Calculated properties

- GaAlNAs in Cc, #9: hybrid DFT (HSE06) volume 15.8 Å³ per atom